DFT results

Fe3CoNi4 (R3m), Ga_Ni (site 4 of 4), 25% Ga doping by PBEsol → density of states within about 0.4 eV of the Fermi level 1.146 states/eV per atom, spin polarisation near the Fermi level -34.88 %, net spin moment of the cell 10.36 μB, largest spin moment on one atom 2.567 μB
cubic Laves phase NbCr2, Ir_Cr, on 1 of 16 sublattice sites by HSE06 → density of states within about 0.4 eV of the Fermi level 0.782 states/eV per atom
Sr2YS3 (P-3m1) by HSE12s+SOC → density of states within about 0.4 eV of the Fermi level 0.233 states/eV per atom
Ti2TaMoS8 (Imm2), Ta_Ti^{0}, 24-atom simulation cell by rev-vdW-DF2 → density of states within about 0.4 eV of the Fermi level 0.521 states/eV per atom
FeCo3Ni12 (P4/mmm), Mn substituting for Co (site 1 of 2), 16.7% Mn by optPBE-vdW → density of states within about 0.4 eV of the Fermi level 1.248 states/eV per atom, spin polarisation near the Fermi level -65.55 %, net spin moment of the cell 32.09 μB, largest spin moment on one atom 3.221 μB
BaSr2Ag6 (P6/mmm), Li_Ag, on 1 of 18 sublattice sites by PBEsol → density of states within about 0.4 eV of the Fermi level 0.420 states/eV per atom
Zr2PdAu (P4/mmm), Hg_Au, on 1 of 8 sublattice sites by HSE06 → density of states within about 0.4 eV of the Fermi level 0.831 states/eV per atom
Zr3Te (P4/mmm), Se_Te, on 1 of 8 sublattice sites by r²SCAN+SOC → density of states within about 0.4 eV of the Fermi level 0.832 states/eV per atom
TaVN (P3m1) by r²SCAN → density of states within about 0.4 eV of the Fermi level 0.530 states/eV per atom
Ti4ZnInN2 (P-6m2) by r²SCAN → density of states within about 0.4 eV of the Fermi level 0.446 states/eV per atom
Ti3TaRu4 (P4/mmm) by PBEsol → density of states within about 0.4 eV of the Fermi level 0.620 states/eV per atom
Hf3CN2 (P4/mmm), Sn_Hf (next to 2 C and 4 N), on 1 of 24 sublattice sites by r²SCAN → density of states within about 0.4 eV of the Fermi level 0.234 states/eV per atom
Ca2Mg5As3N2 (I4/mmm), Sn_As (12-fold site), on 1 of 12 sublattice sites by HSE12s → density of states within about 0.4 eV of the Fermi level 0.202 states/eV per atom
CaAuBi (Cmc21), v_Ca^{0}, 24-atom simulation cell by HSEsol (remark: doubtful: the average over energy may be far from the value at the Fermi level itself, and can even change the other way) → density of states within about 0.4 eV of the Fermi level 0.207 states/eV per atom
Mo2Al (P-3m1) by HISS → density of states within about 0.4 eV of the Fermi level 0.369 states/eV per atom
PtAu4Ag (Cmc21) by LDA → density of states within about 0.4 eV of the Fermi level 0.360 states/eV per atom